{"compound": "FeCrTeO6", "space_group": "P42nm", "method": "DFT-r2SCAN", "cell volume per atom [Å³/atom]": 11}